First-principles data

Hf3 Se8 Ti1 (R-3m) was studied in BEEF-vdW, where its energy of formation equals -1.26 eV/atom.

Within r2SCAN+D3(BJ), Xe (P63/mmc) is found to have a mean electron mass of 0.40 m_e.

Ge1 O8 Si2 Sn1 (Pm) was studied in DFT-PBEsol, where its calculated band gap equals 2.28 eV.

Within DFT-PBEsol, Pt5Cu7 (Cm) (+1.5% biaxial strain in the (001) plane) is found to have a volume of 13.1 Å³/atom.

Cu2 Ni5 Sn1 (I4/mmm) was studied in hybrid DFT (HSE06), where its density of states within about 0.2 eV of the Fermi level equals 0.401 states/eV per atom.

Within DFT (r2SCAN), Au4 Co4 W1 (Cm) (on the lattice of WCo4Rh4) is found to have a density of states within about 0.2 eV of the Fermi level of 0.693 states/eV per atom, a spin polarisation near the Fermi level of -0.68 % and a largest spin moment on one atom of 1.875 μB.

Within PET-OMat-S (machine-learned potential), As2 Ca1 Ce1 Pd2 (Pmma) (-0.8% uniaxial strain along [001]) is found to have an energy relative to the unstrained cell of 0.406 meV/atom and a uniaxial stress, positive in tension of -0.788 GPa.

Cu1 Ga2 Te4 (Aem2) was studied in MACE-MPA-0 (machine-learned potential), where its bulk modulus equals 28 GPa.